{"compound": "one Ne atom on free-standing monolayer 1H-MoS2 with two S vacancies, one in each face and as close as they can be", "method": "transition-state theory on RPBE-D3(0) on r²SCAN+rVV10 geometries", "remark": "not checked against measurements; bonds of the sheet break open; assumes that the spin changes freely; rough, by a factor of ten or more; no tunnelling", "log₁₀ of the per-pore translocation rate in s⁻¹ from gas at 25 °C and 1 bar": -110.3, "log₁₀ of the per-pore translocation rate in s⁻¹ from gas at 400 °C and 1 bar": -45.4}
{"compound": "single Ar atom on a freestanding 1H-MoSe2 monolayer with one Se vacancy in the top surface", "method": "transition-state theory on RPBE-D3(0) on r²SCAN+rVV10 geometries", "remark": "not checked against measurements; bonds of the sheet break open; new bonds form within the sheet; rough, by a factor of ten or more; no tunnelling", "log₁₀ of the per-pore translocation rate in s⁻¹ from gas at 25 °C and 1 bar": -137.8, "log₁₀ of the per-pore translocation rate in s⁻¹ from gas at 400 °C and 1 bar": -57.7}